Computed values

| Compound | Space group | Case | Theory | Remark | Result |
|---|---|---|---|---|---|
| Zn4CdSe2Te3 | R3m, No. 160 | +1% uniaxial strain parallel to [1-100] | PET-OMat-S (machine-learned potential) | - | energy relative to the unstrained cell 0.495 meV/atom; uniaxial stress, positive in tension 0.553 GPa |
| WV4Ti | F-43m, No. 216 | biaxially strained by +1% in the (001) plane | DFT-r2SCAN | without LO-TO splitting | highest zone-center phonon frequency 382 cm-1 |
| TiSeTe | P-3m1, No. 164 | - | HSE06+D3(BJ) | - | lowest optical phonon at the zone centre (negative if imaginary) 40.52 cm⁻¹ |
| silicon monoselenide | Cmc21, No. 36 | - | DFT (LDA) | doubtful: it includes the strain energy of another functional's geometry | formation energy -0.24 eV/atom |
| zinc hexafluorozirconate | R-3, No. 148 | -0.8% uniaxial strain parallel to [0001] | DFT-PBEsol | - | static dielectric constant 7.2 |
| CdCa2O3 | P-3m1, No. 164 | - | GW (G0W0@r2SCAN) | - | theoretical smallest direct gap 4.387 eV |
| AlLiCs2Cl6 | Fm-3m, No. 225 | at 1.5 GPa | PBE0-1/3 | - | theoretical smallest direct gap 6.916 eV |
| CaZrTiPt2 | I-4m2 | - | DFT-r2SCAN | - | resistivity from phonons at 300 K (in the basal plane) 27.29 μΩ cm; resistivity from phonons at 300 K (along c) 17.74 μΩ cm; electron-phonon coupling constant λ 0.208; electrons' mean free path at 300 K 11.13 nm |
| SnCdNa2Br6 | R3, No. 146 | - | GW (G0W0@r2SCAN) | - | theoretical band gap 3.76 eV |
| Ti2Co3Al | Cmmm | - | PET-OMat-S (machine-learned potential) | - | volume 12.7 Å³/atom |
| B11 CuTi | - | [100]–[001] shear strain: +1.5% | DFT-r2SCAN | - | lowest optical phonon at the zone centre (negative if imaginary) 178.3 cm⁻¹ |
| TaRh2Zn | I4/mmm | - | PET-OMAD-S (machine-learned potential) | - | bulk modulus 226 GPa |